Calculated properties

With r2SCAN50, we obtain for an antimony dopant on a selenium site in MgIn2Se4 (magnesium indium selenide) (space group P-42m, #111) (1 in 16) a theoretical widest band gap in the vicinity of the Fermi level of 3.770 eV, a theoretical energy gap between occupied and unoccupied states of 3.770 eV, a net spin magnetisation per cell of 1 μB and a largest on-site spin moment of 0.564 μB.